DFT results

When Ar(i) in cuprite (copper(I) oxide) is calculated with DD-RSH-CAM (remark: this charge state isn't settled), the r_min(Ar–Cu), charge state q = 0 is 2.43 Å.
We ran rev-vdW-DF2 on the sublimation 1/2 W2Br8S2(s) → WBr4S(g) (molecular crystal, space group P21/c, 2 formula units per primitive cell) (remark: this method missed its lab check on differences between like compounds; this functional's sublimation energies depend on the pseudopotentials) and found that its ΔE_sub (static, no vibrations) is 105.2 kJ/mol and its sublimation enthalpy ΔH_sub at 298 K is 100.3 kJ/mol.
When O(i)-C(Si) in α-quartz silica (charge 0, atom: C with 4 O at 1.38 to 1.41 Å, part of the defect) is calculated with r2SCAN, the ground-state q_Bader(C) is 2.28 e.
When Ca-doped polar orthorhombic Hf0.25Zr0.75O2 (Pca2₁) with Ca on 3.12% of cation sites and charge-compensating vacancies on 1.56% of O sites (zero external stress, one Zr24Hf7CaO63 SQS supercell, one domain, index 1 for the long axis and 3 for the polar axis, pointing along P relative to fluorite) is calculated with r2SCAN (remark: not checked against measurements), the piezoelectric charge coefficient (d33) is -1.5 pm/V, the piezoelectric charge coefficient (d31) is -2.9 pm/V, the piezoelectric charge coefficient (d32) is -3.0 pm/V, the piezoelectric charge coefficient (d15) is -3.3 pm/V, the piezoelectric charge coefficient (d24) is 7.9 pm/V and the d33,f piezo coefficient of a clamped thin film (c-axis direction) is -3.35 pm/V.
When the gas-phase dissociation SiMeBr3 → SiMeBr2 + Br is calculated with PBE0-D3(BJ)//ωB97X-D3(BJ) (remark: not checked against measurements), the bond dissociation energy at 0 K is 3.88 eV.
When Zr-substituted SnO2 (P42/mnm, 3.12% of the Sn sublattice, dopant concentration 8.6×10²⁰ cm⁻³) (periodically repeated neutral dopants, lattice constants fixed at the undoped r2SCAN values, no SOC) is calculated with LAK on r2SCAN geometries (remark: not checked against measurements), the VBM energy of the doped crystal relative to the pristine VBM, after alignment at the host cores is -0.002 eV, the spectral weight retained by the valence band edge is 100 %, the Zr share of the VB edge is 0.0 %, the host-core-aligned shift of the conduction band minimum (CBM) with doping is 0.131 eV, the fraction of spectral weight preserved at the conduction band edge is 95 % and the proportion of the CBM wavefunction residing on Zr is 0.4 %.
When a free-standing ZrO2 slab (parent phase: polar orthorhombic Pca21, orientation: (001), cation layers: 4) (P_s along c, 1×2 surface mesh, O²⁻ added to and removed from the positive and negative faces respectively, 1 each per 53 Å² cell) is calculated with one-shot HSE06 on r2SCAN+rVV10 orbitals and geometries (remark: not checked against measurements; it may have no barrier to the lower form; only metastable), the E_surf (mean of both faces) is 1.76 J m⁻² and the energy difference E − E_m (m: bulk monoclinic P21/c phase) is 794.9 meV per cation.
We ran transition-state theory on rev-vdW-DF2//r2SCAN+rVV10 on the reaction MeSO3H → O3SMe* + H* (by O-H scission; MeSO3H = methanesulfonic acid) on a-Al2O3 (7.2 OH/nm²) (1.11 nm² supercell, gas pressure 10 Pa) (remark: this method missed its lab check on sticking probabilities; no saddle was found; one patch of a glass that a learned potential made; the product can fall back, so it assumes a further step that takes 1 s; the slab has a lower form) and found that its log10 of the site-normalized net reaction rate in s⁻¹ at 150 °C, with competing channels neglected is 2.6, its log10 of the site-normalized net reaction rate in s⁻¹ at 250 °C, with competing channels neglected is -0.7, its log10 of the site-normalized net reaction rate in s⁻¹ at 350 °C, with competing channels neglected is -2.9 and its log10 of the site-normalized net reaction rate in s⁻¹ at 450 °C, with competing channels neglected is -4.5.
We ran RPBE//rev-vdW-DF2 on the fragmentation of adsorbed CH3CH into CH3 and CH adspecies on Al-terminated Al3Ti(110) (remark: not checked against measurements) and found that its surface reaction energy ΔE, each adsorbate in its own cell is 0.17 eV.
When an O vacancy with added NH near the interface of amorphous SiO2 on amorphous InGaZnO4 (model 2) (2.3 Å into the amorphous InGaZnO4 from interface 1) is calculated with HSE06 (remark: one site in one model; the passivant doesn't stay bonded at the defect; this method missed its lab check), the 14N isotropic hyperfine interaction at the main spin-bearing atom, charge state +1 is 31.2 MHz.
When a free-standing (011) film of 4 cation layers cut from polar orthorhombic (Pca21) HfO2 (polar axis c, with 1 × (F⁻ added on the positive face and O replaced by F on the negative face) per 37 Å² cell) is calculated with one-shot HSE06 on r2SCAN+rVV10 orbitals and geometries (remark: not checked against measurements), the E_surf (mean of both faces, relative to the crystal and free HF and H2O at 0 K) is 0.82 J m⁻², the energy above the monoclinic bulk (space group P21/c), with HF and H2O referenced to the free molecules at 0 K is 544.5 meV per cation, the ΔE_bulk of the parent phase relative to the m-phase (P21/c) is 71.9 meV per cation, the energy of reaction of HF with the clean slab to give surface charges and H2O, per charge pair (negative if downhill) is -4.186 eV and the Δ(E_vac − E_VBM) relative to the bare film (bulk VBM, mean of the two faces) is 1.06 eV.
When Al on Si's site next to interstitial O in β-Si3N4 (space group P63/m) (charge +1, spin 1, about C1 symmetry, nucleus: O with 1 N at 1.45 Å and 1 Al at 1.92 Å, part of the defect, 3.63 Å from the atom with the most spin) is calculated with DD-PBE0 on HSE06 geometries, the ¹⁷O isotropic hyperfine coupling constant is -17.7 MHz, the ¹⁷O anisotropic HFCC A_aniso (A∥ = A_iso + 2A_aniso) is -36.2 MHz and the site spin magnetisation (Voronoi-cell integration) is 0.413 electrons.
We ran optB86b-vdW on a stack of MoS2, MoS2 and WS2 (bottom to top) in AbA CaC BcB stacking (atomic planes listed from the bottom, A/B/C for anions, layers strained to share one in-plane unit cell) (remark: not checked against measurements) and found that its separation of the closest atomic planes of layers 1 and 2 (numbered bottom to top) is 3.036 Å and its separation of the closest atomic planes of layers 2 and 3 (numbered bottom to top) is 3.051 Å.
We ran rev-vdW-DF2 on NH3 adsorbed on bare CoSi2(111), ending in a Si-Co-Si trilayer (coverage 0.91 per nm², intact) (remark: not checked against measurements) and found that its E_ad (negative values indicate attraction to the surface) is -0.97 eV.
We ran PBE0-D3(BJ)//ωB97X-D3(BJ) on an intermediate of the gas-phase ligand exchange Ir(acac)(CO)2 + SiH(CH3)3 → IrH(CO)2 + Si(CH3)3(OC(CH3)(CHC(CH3)(O))) (singlet, whose only reacting bonds are the old Ir-O and the new Ir-H; acac: acetylacetonate) (remark: not checked against measurements) and found that its 298 K enthalpy referenced to the isolated reactants is -32.7 kJ/mol.
We ran r2SCAN-D4//ωB97X-D3(BJ) on dissociative electron ionisation of isolated Si(SiCl3) (products: Si, SiCl3⁺, 2 e⁻) (remark: not checked against measurements) and found that its E_th (thermochemical, 0 K) is 10.69 eV.
When an O atom (bonded to 4 In; 3.98 Å from the defect) (the higher in coupling of 2 such) at an O vacancy holding two H (charge +2; as one H on metal and a hydroxyl; the missing O was bonded to 1 In and 2 Ga; nearest metals Ga at 1.7 Å, Ga at 2.2 Å, In at 2.4 Å, In at 3.2 Å and Ga at 3.4 Å) in amorphous In-Ga oxide (In:Ga = 3:1) is calculated with LAK on r2SCAN geometries (remark: such values missed their lab check; a learned potential made the glass; includes a lasting rearrangement of the glass), the oxygen-17 quadrupolar coupling C_Q is 2.73 MHz.
When SiF3I_ad → SiF3_ad + I_ad on IrSi (011) (Si-terminated, axes b < a < c) is calculated with optB88-vdW//rev-vdW-DF2 (remark: the same calculation in rev-vdW-DF2 missed its lab check), the forward activation barrier from the adsorbed reactant is 0.46 eV and the TS energy vs. gas-phase reactant is -0.05 eV.
We ran r2SCAN with semicore states on the 102 O atoms in amorphous In-Zn mixed oxide with a molar In-to-Zn ratio of 5:1 (quenched structure 1, no defects) (remark: such values missed their lab check; a learned potential made the glass) and found that its ¹⁷O C_Q magnitude averaged over all sites is 3.02 MHz, its mean absolute ¹⁷O quadrupolar coupling constant C_Q over the 26 sites coordinated by 3 metal atoms is 4.84 MHz, its mean absolute ¹⁷O quadrupolar coupling constant C_Q over the 71 sites coordinated by 4 metal atoms is 2.45 MHz and its mean absolute ¹⁷O quadrupolar coupling constant C_Q over the 5 sites coordinated by 5 metal atoms is 1.61 MHz.
When O(i)-V(Si) in silicon-I (net spin moment: 0 μB for charge 0, 1 μB for charge -1) is calculated with r2SCAN (remark: such barriers missed their lab check, and real ones can be far lower), the Marcus barrier for electron capture in charge state 0 is 0.00 eV and the Marcus barrier for valence-band hole capture by the -1 charge state is 0.60 eV.
We ran scalar-relativistic PBE0 on an isolated pair of neutral Be and K atoms (lowest electronic state found, spin-unrestricted) (remark: unlike r2SCAN's) and found that its number of excess majority-spin electrons at a distance of 1.1 Å is 1, its number of excess majority-spin electrons at a distance of 1.2 Å is 1 and its number of excess majority-spin electrons at a distance of 1.6 Å is 1.
When the aqueous equilibrium [Si(C3H2O4)(OH)3]⁻ + C3H4O4 ⇌ [Si(C3H2O4)2(OH)(H2O)]⁻ + H2O (ligand, in any protonation state: malonate) is calculated with DLPNO-CCSD(T)/CBS//B3LYP-D4 plus ωB97M-V/SMD solvation with no outer waters (remark: not checked against measurements, and ωB97M-V/SMD's mean absolute error on binding constants is 8.1 log units), the log10(K_eq) at T = 25 °C is -0.7.
We ran ωB97X-D3(BJ) on gaseous SiMe3(dmp)⁺ (doublet, rearranged, cation of: (3-dimethylaminopropyl)trimethylsilane) and found that its energy of zero-point vibrations is 7.639 eV.
When AuAl2 with an amorphous structure (melted and then quenched) is calculated with LDA on PBEsol geometries (remark: a learned potential made the glass), the D(E_F) is 0.32 states/(eV atom) and the energy above the Fm-3m crystal is 0.230 eV/atom.